DFT results

formula & space group & case & method & (001) surface energy γ for the lowest-energy termination at the carbon-rich limit [J/m^2] & work function of the energetically preferred (001) termination in the carbon-rich limit [eV] \\
\hline
Zr$_2$CBi & No. 194 & face: (0 0 1), rich: C & DFT (r2SCAN) & 0.25 & 4.43 \\